| Formula | Symmetry | Case | Method | Remark | Binding-energy shift of the Al 2p photoemission peak from its position in the defect-free material [eV] |
|---|---|---|---|---|---|
| alpha-Al2O3 | R-3c | Cl on O's site next to Si on Al's site, charge 0, atom: Al with 5 O at 1.80 to 2.08 Å and 1 Cl at 2.12 Å, 2.1 Å from the defect | PBEsol ΔSCF on r²SCAN geometries | such values missed their lab check, which had only other elements | 0.11 |